- La4Zn3Ga in R-3m, (11-20) surface, 7.8 Å film: hybrid DFT (HSE06) density of states within about 0.2 eV of the Fermi energy 0.596 states/eV per atom
- tetratantalum hafnium pentacarbide(001) in I4/m, t_film = 4.5 Å: DFT (r2SCAN) density of states within about 0.2 eV of the Fermi energy 0.339 states/eV per atom
- Sc5Ru4Rh in P4/mmm, (110) surface, 9.0 Å film: optB88-vdW density of states within about 0.2 eV of the Fermi energy 0.874 states/eV per atom
- ScGeTe3 in P21/m, sheet, 2 layers: DFT (LDA) density of states within about 0.2 eV of the Fermi energy 0.420 states/eV per atom
- Ir2Ni, (001)-oriented film, t_film ≈ 12 Å, surface ∥ parent {110}_cubic, outermost Ir → Rh: DFT (LDA) density of states within about 0.2 eV of the Fermi energy 1.512 states/eV per atom
- Ca2Pd2Bi, (100)-oriented film, approximately 8 Å thick, indexed in the unit cell of the ordered structure: hybrid DFT (HSE06) (remark: doubtful) density of states within about 0.2 eV of the Fermi energy 0.283 states/eV per atom
- CsCl-type LaAg in Pm-3m: DFT (PBEsol) density of states within about 0.2 eV of the Fermi energy 1.083 states/eV per atom, mean Fermi speed 4.615 10⁵ m/s
- Co4Pt5Zn(110) in P4/mmm, t_film = 7.6 Å: hybrid DFT (HSE06) (remark: doubtful: the cells may be in different spin or electronic states, so their differences needn't come from the stated change) density of states within about 0.2 eV of the Fermi energy 0.336 states/eV per atom, spin polarization around the Fermi energy -28.86 %, maximum site-projected spin moment 2.567 μ_B
- NiAgSe3 in C2/m: DFT (r2SCAN) density of states within about 0.2 eV of the Fermi energy 0.372 states/eV per atom
- La2Al2Ge(100) in Cmcm, t_film = 4.1 Å: rMS-RPBEl (remark: doubtful: the cells may differ in a second way, such as a distortion that only some of them made, so their differences needn't come from the stated change) density of states within about 0.2 eV of the Fermi energy 0.776 states/eV per atom
- lithium ozonide(010) in Imm2, t_film = 9.9 Å: DFT (PBEsol) density of states within about 0.2 eV of the Fermi energy 0.193 states/eV per atom
- YIn6, (100) film, about 10 Å thick, with Ga for the outermost In: hybrid DFT (HSE06) density of states within about 0.2 eV of the Fermi energy 0.372 states/eV per atom